Simulation summary

| Compound | Symmetry | System | Method | Remark | Maximum zone-center phonon frequency (no LO-TO splitting) [cm^-1] |
|---|---|---|---|---|---|
| CdHgZn2Se4 | P-42m | on the lattice of CdHgZn2S4 | vdW-DF-cx | without LO-TO splitting | 281 |
| Ag2SnPbBr6 | No. 8 | under biaxial strain of +1% in the (001) plane | r2SCAN meta-GGA | without LO-TO splitting | 156 |